Computed values

formula, symmetry, system, theory, result
GePtTa, P2₁/m, -, GGA-PBEsol, density of states within about 0.2 eV of the Fermi level 0.367 states/eV per atom; shear modulus (Hill average) 75.37 GPa; Young's modulus (Hill average) 200.8 GPa; Poisson's ratio (Hill average) 0.332; longitudinal speed of sound in a polycrystal 4.384 km/s; transverse speed of sound in a polycrystal 2.199 km/s
BaSn2Ge2, I4/mmm, -, mBEEF, density of states within about 0.2 eV of the Fermi level 0.366 states/eV per atom
Mo3WN4, P-6m2, "+1.6% uniaxial strain along [11-20], other dimensions held", MGGAC, density of states within about 0.2 eV of the Fermi level 0.526 states/eV per atom
HfTa₂W₃, P-3m1, -, r²SCAN+SOC, density of states within about 0.2 eV of the Fermi level 0.982 states/eV per atom
Si₆TaTi₂, C222, -, GGA-PBEsol, density of states within about 0.2 eV of the Fermi level 0.298 states/eV per atom; shear modulus (Hill average) 140.9 GPa; Young's modulus (Hill average) 331.0 GPa; Poisson's ratio (Hill average) 0.174; longitudinal speed of sound in a polycrystal 7.795 km/s; transverse speed of sound in a polycrystal 4.896 km/s
Zr2SSeTe2, P3m1, -, r²SCAN, density of states within about 0.2 eV of the Fermi level 0.380 states/eV per atom
AgAuSn8, C222, -1% biaxial strain in the (100) plane, GGA-PBEsol, "density of states within about 0.2 eV of the Fermi level 0.464 states/eV per atom; mean in-plane stress, positive in tension -0.773 GPa"
C₄Si₃W, Amm2, -1.5% biaxial strain in the (001) plane, r²SCAN, "density of states within about 0.2 eV of the Fermi level 0.227 states/eV per atom; energy relative to the unstrained cell 5.858 meV/atom; mean in-plane stress, positive in tension -5.838 GPa"
NbSnTi₂, Fm-3m, -, r²SCAN+D3(BJ), "density of states within about 0.2 eV of the Fermi level 0.725 states/eV per atom; mean Fermi velocity 3.509 10⁵ m/s; Drude plasma energy (mean over directions) 3.890 eV; resistivity times mean free path, ρλ (mean over directions) 11.79 10⁻¹⁶ Ω m²"
MoTaW₆, Cmmm, -, HSE, density of states within about 0.2 eV of the Fermi level 0.303 states/eV per atom
Al₆IrRhTi, P4mm, -, MS-PBEl, density of states within about 0.2 eV of the Fermi level 0.545 states/eV per atom
ZrTe, P-6m2, +1.6% biaxial strain in the (10-10) plane, DFT-LDA, "density of states within about 0.2 eV of the Fermi level 0.133 states/eV per atom; energy relative to the unstrained cell 6.965 meV/atom; mean in-plane stress, positive in tension 3.044 GPa"